First-principles data

Calculations on the TlGaAlP3(010) surface (#44) (6.0 Å thin film) with PBE yield a surface energy σ of 0.69 J/m^2.

Calculations on the RuCo5(001) surface (#10) (12.4 Å thin film) with r2SCAN (remark: doubtful: it includes the strain energy of another functional's geometry) yield a surface energy σ of 2.49 J/m^2.